Simulation summary

gaseous PMe2, name: dimethylphosphorus by ωB97M-V//ωB97X-D3(BJ) => ΔE for cation relaxation from the neutral equilibrium structure -0.17 eV, negative-ion energy change on relaxing from the neutral's geometry -0.06 eV